1. β-Si3N4(0001) with surface group densities of 6.0 nm⁻² (OH) and 6.0 nm⁻² (NH), reaction N-H* + Ru(C6H6)(chd) → N-Ru(chd)(C6H6·H)* (Ru(C6H6)(chd) = (benzene)(1,3-cyclohexadiene)ruthenium), in-plane cell area 1.50 nm²: HSE06-D3(BJ)//r²SCAN+rVV10 (remark: r2SCAN+rVV10 missed its lab check on barriers; a lower path may exist; a structure isn't fully relaxed; other bonds change too; the saddle may be that of another motion; the slab has a lower form) activation barrier from the adsorbed state 3.12 eV, energy of the transition state with respect to the separated reactants 2.33 eV
2. Ru(0001) (clean surface), reaction TaCl5 → TaCl4* + Cl* at a full inhibitor layer of (dimethylamino)trimethylsilane (bound by SiMe3(NMe2) → SiC5H14N* + ½ H2; 1.9 per nm²), less one molecule per cell,, in-plane cell area 1.57 nm²: optB88-vdW//r²SCAN+rVV10 (remark: not checked against measurements; an unconfirmed saddle) energy of the transition state with respect to the separated reactants -3.48 eV, activation barrier from the adsorbed state 0.19 eV, ΔETS = ETS(with inhibitor) − ETS(without inhibitor), best site on each surface -0.26 eV
3. Co(0001) (clean surface), bis(cyclopentadienyl)ruthenium adsorbed, supercell area 0.84 nm², p_gas = 10 Pa: transition-state theory on rev-vdW-DF2//r²SCAN+rVV10 (remark: this method missed its lab check on desorption; crowded by its periodic images; the adsorbed molecule has a nearly broken bond) log10 θeq of the intact molecule at 250 °C, neglecting reactions -0.1
4. bare W(110), MoOCl4 adsorbed on a full inhibitor layer of butanethiol (bound by BuSH → C4H9S* + ½ H2; 6.1 per nm²), 1.48 nm² cell: optB88-vdW//r²SCAN+rVV10 (remark: not checked against measurements; the adsorbed precursor is ionized, so this holds only at about one per cell) molecular ΔE_ads (negative for binding) -1.75 eV
5. amorphous HfO2 surface bearing 6.7 OH groups per nm², reaction OH* + Hhfac → hfac* + H2O (Hhfac = hexafluoroacetylacetone (enol)), supercell area 1.19 nm², p_gas = 10 Pa: transition-state theory on rev-vdW-DF2//r²SCAN+rVV10 (remark: this method missed its lab check on sticking probabilities; one patch of a glass that a learned potential made; other bonds change too) base-10 logarithm of the per-site net rate in s⁻¹ at 250 °C, assuming no competing reactions 3.0, base-10 logarithm of the per-site net rate in s⁻¹ at 350 °C, assuming no competing reactions 2.8, base-10 logarithm of the per-site net rate in s⁻¹ at 450 °C, assuming no competing reactions 2.8
6. hydroxylated m-ZrO2(-111), bridging OH coverage 4.5 nm⁻², reaction O-H* + MoCl5 → O-MoCl4* + HCl at a full inhibitor layer of ethanol (bound by EtOH + OH* → C2H5O* + H2O; 4.5 per nm²), less one molecule per cell,, in-plane cell area 1.33 nm²: r²SCAN+rVV10 reacting H-Cl distance at the transition state 1.99 Å, reacting Mo-O distance at the transition state 1.85 Å, reacting O-H distance at the transition state 1.02 Å, reacting Mo-Cl distance at the transition state 3.13 Å
7. Si(100)-(2×1) surface with one NH2 and one H per dimer and all NH2 groups aligned on one side of the row, reaction Ru(dmbd)(CO)3 → Ru(dmbd)(CO)2* + CO (Ru(dmbd)(CO)3 = tricarbonyl(2,3-dimethylbutadiene)ruthenium), in-plane cell area 1.18 nm²: rev-vdW-DF2//r²SCAN+rVV10 (remark: not checked against measurements) ΔE_rxn (separated reactants → adsorbed products) 0.61 eV, reaction energy from the separated reactants to the separated products 0.73 eV, byproduct desorption energy, E_des 0.12 eV
8. hydroxylated w-ZnO(0001) with 5.6 bridging OH nm⁻², reaction [C4H9S]* + MoO2Cl2 → Cl* + [C4H9S]MoO2Cl at a full inhibitor layer of butanethiol (bound by BuSH + OH* → C4H9S* + H2O; 5.5 per nm²), less one molecule per cell,, in-plane cell area 1.44 nm²: rev-vdW-DF2//r²SCAN+rVV10 (remark: not checked against measurements; in the adsorbed product the ligand only bridges to the surface; other bonds change too; the polar slab has an unscreened field) ΔE_rxn (separated reactants → adsorbed products) -0.38 eV
9. Cu(111) (clean surface), reaction CoCp(CO)2 → Co(CO)2* + C5H5* (CoCp(CO)2 = dicarbonyl(cyclopentadienyl)cobalt), supercell area 0.88 nm², p_gas = 10 Pa: transition-state theory on rev-vdW-DF2//r²SCAN+rVV10 (remark: this method missed its lab check on sticking probabilities; a lower path may exist; a structure isn't fully relaxed; its electronic state is in doubt; the path was followed in a higher electronic state; the product can fall back, so it assumes a further step that takes 1 s; the saddle may be that of another motion; with estimated vibrations) base-10 logarithm of the per-site net rate in s⁻¹ at 150 °C, assuming no competing reactions -5.7, base-10 logarithm of the per-site net rate in s⁻¹ at 250 °C, assuming no competing reactions -7.1, base-10 logarithm of the per-site net rate in s⁻¹ at 350 °C, assuming no competing reactions -8.1, base-10 logarithm of the per-site net rate in s⁻¹ at 450 °C, assuming no competing reactions -8.7
10. methylated a-SiO2 (SiOCH model) with 2.8 Si-CH3 and 1.4 OH per nm², bis(cyclopentadienyl)nickel adsorbed, in-plane cell area 1.45 nm²: ωB97M-V//r²SCAN+rVV10 (remark: not checked against measurements; one patch of a glass that a learned potential made; the slab may have a lower form) molecular ΔE_ads (negative for binding) -0.69 eV
11. hydroxylated hexagonal La2O3(0001), with 10.0 OH per nm², reaction [C6H6N]* + HfCl4 → Cl* + [C6H6N]HfCl3 at a full inhibitor layer of aniline (bound by aniline + OH* → C6H6N* + H2O; 3.3 per nm²), 1.20 nm² cell, gas at 10 Pa: transition-state theory on ωB97M-V//r²SCAN+rVV10 (remark: not checked against measurements; from a constrained structure, not a true saddle; in the adsorbed product the ligand only bridges to the surface; other bonds change too; the constraint may raise the top; the products lie above the transition state; the slab has a lower form; the surface has many forms, and lower ones may exist; with estimated vibrations) base-10 logarithm of the per-site net rate in s⁻¹ at 150 °C, assuming no competing reactions 3.5, base-10 logarithm of the per-site net rate in s⁻¹ at 250 °C, assuming no competing reactions 3.6, base-10 logarithm of the per-site net rate in s⁻¹ at 350 °C, assuming no competing reactions 3.0
12. TiN(100) (clean surface), reaction [C6H5N]H* + MoO2(acac)2 → [C6H5N]MoO2(acac)* + Hacac (MoO2(acac)2 = bis(acetylacetonato)dioxomolybdenum) at a full inhibitor layer of aniline (bound by aniline → C6H6N* + ½ H2; 4.5 per nm²), less one molecule per cell,, in-plane cell area 1.78 nm²: r²SCAN+rVV10 (remark: its electronic state is in doubt) reacting H-O distance at the transition state 1.08 Å, reacting Mo-N distance at the transition state 2.01 Å, reacting N-H distance at the transition state 1.49 Å, min of the two reacting Mo-O distances at the TS 2.05 Å, larger reactive Mo-O separation at the transition state 3.47 Å
13. wurtzite CoO(0001) with 5.7 bridging OH per nm² (a model of cobalt's native oxide), carrying the product of Ru(tmm)(CO)3 → C7H5O3Ru* + H* (by C-H scission, and then H2O leaves to the gas, taking the surface's OH with it), H2 adsorbed, in-plane cell area 1.40 nm²: rev-vdW-DF2//r²SCAN+rVV10 (remark: not checked against measurements; the precursor's own reaction is doubtful; this method nearly closes the oxide's gap) molecular ΔE_ads (negative for binding) 0.02 eV
14. GaN(0001) slab in which three of every four top gallium atoms carry OH and the fourth carries H2O, inhibitor layer of butanethiol (bound by BuSH + OH* → C4H9S* + H2O), in-plane cell area 1.05 nm²: HSE06-D3(BJ)//r²SCAN+rVV10 (remark: r2SCAN+rVV10 missed its lab check on layers' densities and losses; the slab has a lower form; this layer may not form) differential reaction energy per molecule between coverages of 0 and 1 nm⁻² -0.47 eV
15. clean Mo(110) vs. AlN(0001) with 75% of the top-layer Al atoms capped by NH2 and the other 25% by NH3, initial uptake of bis(ethylbenzene)molybdenum with no inhibitor, precursor partial pressure 10 Pa: transition-state theory on r²SCAN+rVV10 (no better than guessing on published processes) (remark: this method missed its lab check on sticking probabilities; first steps on ideal surfaces, not a film's selectivity; this approach missed its lab check on selectivity; uptake on AlN is rough; uptake on Mo(110) may be too high) log10 of the Mo(110)/AlN uptake rate ratio at 150 °C 17.8, log10 of the Mo(110)/AlN uptake rate ratio at 250 °C 15.1, log10 of the Mo(110)/AlN uptake rate ratio at 350 °C 13.3
16. amorphous MoO3 with 4.1 OH/nm² (model of the native oxide on Mo), reaction RuCp2 → C10H9Ru* + H* (by C-H scission, and then H2O leaves to the gas, taking the surface's OH with it; RuCp2 = bis(cyclopentadienyl)ruthenium), in-plane cell area 1.46 nm²: r²SCAN+rVV10 (remark: this method missed its lab check on barriers; a lower path may exist; a spin crossing wasn't calculated; a structure isn't fully relaxed; from a constrained structure, not a true saddle; its electronic state is in doubt; one patch of a glass that a learned potential made; the path was followed in a higher electronic state) energy of the transition state with respect to the separated reactants 0.32 eV
17. amorphous Al2O3 with 7.2 OH per nm², reaction Mo(CO)6 → Mo(CO)5* + CO at a full inhibitor layer of octylphosphonic acid (bound by OctPO3H2 → OctPO3H2*; 4.5 per nm²), 1.11 nm² cell, gas at 10 Pa: transition-state theory on ωB97M-V//r²SCAN+rVV10 (remark: not checked against measurements; a structure isn't fully relaxed; from a constrained structure, not a true saddle; one patch of a glass that a learned potential made; the final products' energy is unknown; the reference layer relaxed to a lower form; the slab has a lower form; with estimated vibrations) base-10 logarithm of the per-site net rate in s⁻¹ at 150 °C, assuming no competing reactions -73.9, base-10 logarithm of the per-site net rate in s⁻¹ at 250 °C, assuming no competing reactions -59.9, base-10 logarithm of the per-site net rate in s⁻¹ at 350 °C, assuming no competing reactions -50.3
18. clean C54-TiSi2(001) surface, reaction Hf(NMe2)4 → C8H23HfN4* + H* (by C-H scission; Hf(NMe2)4 = tetrakis(dimethylamido)hafnium) at a full inhibitor layer of trimethoxy(propyl)silane (bound by Si(nPr)(OMe)3 → SiC5H13O2* + CH3O*; 1.3 per nm²), supercell area 1.57 nm², p_gas = 10 Pa: transition-state theory on optB88-vdW//r²SCAN+rVV10 (remark: not checked against measurements; an unconfirmed saddle; assumes that the H is carried off; the slab has a lower form; with estimated vibrations) base-10 logarithm of the per-site net rate in s⁻¹ at 150 °C, assuming no competing reactions -6.5, base-10 logarithm of the per-site net rate in s⁻¹ at 250 °C, assuming no competing reactions -6.7, base-10 logarithm of the per-site net rate in s⁻¹ at 350 °C, assuming no competing reactions -6.8
19. O-Mo(C6H6)(C6H6·H)*-decorated amorphous Ta2O5 (4.7 OH per nm²), made by O-H* + Mo(C6H6)2 → O-Mo(C6H6)(C6H6·H)*, reaction Mo(C6H6)(C6H6·H)* + H2 → MoH(C6H6)(C6H6·H)* + H* (with that H on an atom that held the fragment), in-plane cell area 1.27 nm²: rev-vdW-DF2//r²SCAN+rVV10 (remark: not checked against measurements; a product has no bond to the surface, and might desorb; one patch of a glass that a learned potential made; other bonds change too; the slab has a lower form) ΔE_rxn (separated reactants → adsorbed products) 0.03 eV
20. bare Pt(111), reaction Hf(NMe2)4 → C8H23HfN4* + H* (by C-H scission; Hf(NMe2)4 = tetrakis(dimethylamido)hafnium) at a full inhibitor layer of butanal (bound by butanal → C4H7O* + ½ H2; 5.4 per nm²), less one molecule per cell,, 1.67 nm² cell, gas at 10 Pa: transition-state theory on r²SCAN+rVV10 (remark: not checked against measurements; a product has no bond to the surface, and might desorb; assumes that the H is carried off; the reference layer relaxed to a lower form; with estimated vibrations) base-10 logarithm of the per-site net rate in s⁻¹ at 150 °C, assuming no competing reactions -6.8, base-10 logarithm of the per-site net rate in s⁻¹ at 250 °C, assuming no competing reactions -6.6, base-10 logarithm of the per-site net rate in s⁻¹ at 350 °C, assuming no competing reactions -6.5
21. bare Ru(0001) versus α-cristobalite SiO2(101) with 4.9 single silanols per nm², initial uptake of tricarbonyl(trimethylenemethane)ruthenium with no inhibitor, precursor partial pressure 10 Pa: transition-state theory on r²SCAN+rVV10 (no better than guessing on published processes) (remark: this method missed its lab check on sticking probabilities; first steps on ideal surfaces, not a film's selectivity; the limits are for a further step that takes 1 s or no time; this approach missed its lab check on selectivity; uptake on Ru(0001) may be too high; uptake on hydroxylated cristobalite may be too low) lower limit of log10 of the uptake rate on Ru(0001) over that on hydroxylated cristobalite (250 °C) 10.6, lower limit of log10 of the uptake rate on Ru(0001) over that on hydroxylated cristobalite (350 °C) 9.7, upper limit of log10 of the uptake rate on Ru(0001) over that on hydroxylated cristobalite (250 °C) 12.3, upper limit of log10 of the uptake rate on Ru(0001) over that on hydroxylated cristobalite (350 °C) 13.1
22. AlN(0001), with NH2 on three in four of the top Al atoms and NH3 on the rest, carrying the product of Mo(C6H6)2 → Mo(C6H6)* + C6H6, H2 adsorbed, supercell area 1.00 nm², p_gas = 10 Pa: transition-state theory on HSE06-D3(BJ)//r²SCAN+rVV10 (remark: not checked against measurements; its electronic state is in doubt; the polar slab has an unscreened field; the precursor's own reaction is doubtful) log10 θeq of the intact molecule at 250 °C, neglecting reactions -6.3